Computed values

Nb2CSn MAX phase [P63/mmc], N substituting for C, 12.5% N by LDA -> density of states N(E) averaged over approximately EF ± 0.4 eV 0.495 states/eV per atom
Al5 As6 Ga1 [C2/m, no. 12], neutral As self-interstitial, 36-atom host supercell by PBE -> density of states N(E) averaged over approximately EF ± 0.4 eV 0.224 states/eV per atom